crystal & space group & functional & D$_{calc}$ [g/cm³] & formation energy ΔE$_{cp}$ relative to the most competing phases [meV/atom] & N(E$_{F}$) [per eV per atom] \\
\hline
Co$_{2}$Ga$_{3}$Tm & P6/mmm & r²SCAN & 9.07 & 29 & 0.45 \\